Compound & Space group & Case & Functional & Result \\
\hline
Cu$_{2}$HgGeSe$_{2}$Te$_{2}$ & Fmm2, orthorhombic & +0.8% isotropic strain within the (010) plane & DFT (PBEsol) & atomic volume 25.6 Å³/atom \\
RhPt$_{5}$ & C2/m, monoclinic & +3.6% axial strain along [100] at fixed cross-section & DFT (r2SCAN) & lowest zone-centre optic mode frequency (negative when imaginary) 75.42 1/cm \\